1. CsBe4As3 (No. 123), [001] axis strained uniaxially by -1.5%: HSE06 effective mass of electrons 0.34 mₑ
2. SiSe2 (No. 72), [100] axis strained uniaxially by -1.5%: r2SCAN+D3(BJ) (remark: doubtful: it relaxed to a cell whose proportions differ from the given one's by over 8%) effective mass of electrons 0.68 mₑ